compound & functional & calculated bandgap [eV] \\
\hline
MoO2-type TcO2 & GGA-PBE & 0.00 \\